lead metatantalate (P-31m, #162) by HSE06 => calculated band gap 4.0 eV